Calculated properties

When wurtzite GaN with Zn on 16.7% of the cation sites and Si on 16.7% of the cation sites ((0001) film at +2% biaxial strain, one quasi-random Ga32Zn8Si8N48 cell, uniform polarization reversal through the layered hexagonal structure) is calculated with r²SCAN+rVV10, the cell volume per cation at the saddle point is 21.53 Å³, the axial ratio c/a of the saddle-point configuration is 1.502 and the calculated energy band gap (at the transition state) is 1.83 eV.